Simulation summary

Compound  System  Theory  Remark  pre-reactive complex energy relative to the separated reactants (free molecule and empty glass) [eV]
a-SiO2 (normal density, bond-switching model)  reaction Si-O + NH3 → Si-NH2 + H-O of one molecule with one Si-O bond, one site chosen for a low-lying TS, d(Si–O) = 1.63 Å, ∠Si–O–Si = 133°, 4 O on the attacked Si, 2 Si on the leaving O  r2SCAN+rVV10  not checked against measurements; the glass is a bond-switching model; other bonds change too  -0.57
a-SiC:H with 42 at.% H (modeled as Si40C44H60)  reaction Si-Si + H2O → Si-OH + H-Si of one molecule with one Si-Si bond, at one 2.39 Å bond picked for a low transition state, with the attacked Si bonded to 2 C and 2 Si, and the leaving Si to 1 H, 2 C and 1 Si at angles of 98°, 116° and 116° to the bond  r2SCAN+rVV10  not checked against measurements; the glass is a bond-switching model  -0.19